Simulation summary

* alpha-Al2O3 (R-3c), Au on Al's site, charge +2, atom: Al with 6 O at 1.80 to 2.10 Å, 2.8 Å from the defect: HSE06 ΔSCF on r2SCAN geometries (remark: such values missed their lab check, which had only other elements) Al 2p binding energy shift with respect to the pristine bulk 1.29 eV
* AlN (aluminium nitride), V_{N}–Ge_{Al}, charge 0, atom: Al with 3 N at 1.89 to 1.91 Å, 1.8 Å from the defect: HSE06 ΔSCF on r2SCAN geometries (remark: such values missed their lab check, which had only other elements) Al 2p binding energy shift with respect to the pristine bulk -0.13 eV